Relaxed structures from a DFT study of HCO adsorbed on Al-terminated NiAl(100)

They can include metastable forms and reference structures, such as a clean host or a free molecule. Learned potentials proposed many of the starting structures, and made any amorphous part.

A slab (Al48CHNi36O), relaxed in rev-vdW-DF2 with the first 48 atoms held:
87
Lattice="10.3862 0 0 -3.9947 9.5872 0 0 0 25" pbc="T T F"
Al 1.997 0.4 6
Al 5.992 1.198 6
Al -0.399 1.997 6
Al 3.595 2.796 6
Al 7.59 3.595 6
Al 1.198 4.394 6
Al 5.193 5.193 6
Al -1.198 5.992 6
Al 2.796 6.791 6
Al 6.791 7.59 6
Al 0.399 8.389 6
Al 4.394 9.188 6
Ni 0 0 7.44
Ni 3.995 0.799 7.44
Ni 7.989 1.598 7.44
Ni 1.598 2.397 7.44
Ni 5.593 3.196 7.44
Ni -0.799 3.995 7.44
Ni 3.196 4.794 7.44
Ni 7.19 5.593 7.44
Ni 0.799 6.392 7.44
Ni 4.794 7.19 7.44
Ni -1.598 7.989 7.44
Ni 2.397 8.788 7.44
Al 1.997 0.4 8.881
Al 5.992 1.198 8.881
Al -0.399 1.997 8.881
Al 3.595 2.796 8.881
Al 7.59 3.595 8.881
Al 1.198 4.394 8.881
Al 5.193 5.193 8.881
Al -1.198 5.992 8.881
Al 2.796 6.791 8.881
Al 6.791 7.59 8.881
Al 0.399 8.389 8.881
Al 4.394 9.188 8.881
Ni 0 0 10.321
Ni 3.995 0.799 10.321
Ni 7.989 1.598 10.321
Ni 1.598 2.397 10.321
Ni 5.593 3.196 10.321
Ni -0.799 3.995 10.321
Ni 3.196 4.794 10.321
Ni 7.19 5.593 10.321
Ni 0.799 6.392 10.321
Ni 4.794 7.19 10.321
Ni -1.598 7.989 10.321
Ni 2.397 8.788 10.321
Al 1.988 0.427 11.792
Al 5.982 1.17 11.785
Al -0.395 2.028 11.778
Al 3.607 2.768 11.793
Al 7.614 3.615 11.786
Al 1.212 4.354 11.765
Al 5.225 5.193 11.793
Al -1.236 5.99 11.754
Al 2.839 6.794 11.765
Al 6.763 7.587 11.791
Al 0.386 8.425 11.754
Al 4.367 9.172 11.778
Ni 0.804 6.389 12.964
Ni 10.321 0.042 13.182
Ni 7.982 1.601 13.224
Ni 5.66 3.152 13.221
Ni 3.211 4.785 13.195
Ni -1.611 7.998 13.216
Ni -0.737 4.079 13.325
Ni 2.34 8.7 13.324
Ni 3.96 0.762 13.375
Ni 1.616 2.429 13.366
Ni 7.213 5.638 13.377
Ni 4.775 7.161 13.364
Al 1.921 0.376 14.642
Al 6.009 1.162 14.626
Al -0.424 2.014 14.616
Al 3.654 2.823 14.634
Al 7.632 3.593 14.627
Al 5.191 5.129 14.635
Al -1.122 6.057 14.629
Al 6.785 7.669 14.643
Al 0.366 8.296 14.629
Al 4.367 9.202 14.617
Al 1.249 4.453 14.697
Al 2.763 6.726 14.696
O 0.071 6.879 15.857
C 1.345 6.031 15.993
H 1.521 5.917 17.071

A slab (Al48CHNi36O), relaxed in rev-vdW-DF2 with the first 48 atoms held:
87
Lattice="10.3862 0 0 -3.9947 9.5872 0 0 0 25" pbc="T T F"
Al 1.997 0.4 6
Al 5.992 1.198 6
Al -0.399 1.997 6
Al 3.595 2.796 6
Al 7.59 3.595 6
Al 1.198 4.394 6
Al 5.193 5.193 6
Al -1.198 5.992 6
Al 2.796 6.791 6
Al 6.791 7.59 6
Al 0.399 8.389 6
Al 4.394 9.188 6
Ni 0 0 7.44
Ni 3.995 0.799 7.44
Ni 7.989 1.598 7.44
Ni 1.598 2.397 7.44
Ni 5.593 3.196 7.44
Ni -0.799 3.995 7.44
Ni 3.196 4.794 7.44
Ni 7.19 5.593 7.44
Ni 0.799 6.392 7.44
Ni 4.794 7.19 7.44
Ni -1.598 7.989 7.44
Ni 2.397 8.788 7.44
Al 1.997 0.4 8.881
Al 5.992 1.198 8.881
Al -0.399 1.997 8.881
Al 3.595 2.796 8.881
Al 7.59 3.595 8.881
Al 1.198 4.394 8.881
Al 5.193 5.193 8.881
Al -1.198 5.992 8.881
Al 2.796 6.791 8.881
Al 6.791 7.59 8.881
Al 0.399 8.389 8.881
Al 4.394 9.188 8.881
Ni 0 0 10.321
Ni 3.995 0.799 10.321
Ni 7.989 1.598 10.321
Ni 1.598 2.397 10.321
Ni 5.593 3.196 10.321
Ni -0.799 3.995 10.321
Ni 3.196 4.794 10.321
Ni 7.19 5.593 10.321
Ni 0.799 6.392 10.321
Ni 4.794 7.19 10.321
Ni -1.598 7.989 10.321
Ni 2.397 8.788 10.321
Al 3.599 2.794 11.744
Al 1.996 0.387 11.765
Al 5.99 1.2 11.777
Al -0.408 1.991 11.769
Al 7.592 3.603 11.791
Al 1.179 4.407 11.753
Al 5.204 5.199 11.765
Al -1.195 5.99 11.803
Al 2.798 6.802 11.769
Al 6.818 7.572 11.766
Al 0.393 8.384 11.791
Al 4.383 9.195 11.766
Ni 3.971 0.817 13.227
Ni 1.602 2.422 13.176
Ni 5.567 3.211 13.228
Ni 3.174 4.78 13.176
Ni 4.833 7.228 13.204
Ni 6.372 9.536 13.204
Ni 7.988 1.581 13.292
Ni -0.783 3.947 13.276
Ni 0.848 6.395 13.276
Ni 2.412 8.796 13.293
Ni 7.184 5.609 13.357
Ni -1.614 7.989 13.357
Al 1.974 0.454 14.585
Al 5.947 1.229 14.621
Al -0.358 1.944 14.621
Al 3.574 2.811 14.605
Al 7.576 3.578 14.628
Al 1.22 4.38 14.614
Al 5.134 5.194 14.587
Al -1.15 5.959 14.626
Al 2.861 6.774 14.62
Al 0.41 8.409 14.628
Al 6.785 7.594 14.686
Al 4.365 9.208 14.69
O 6.226 7.971 16.429
C 5.144 8.695 16.457
H 4.808 8.923 17.488
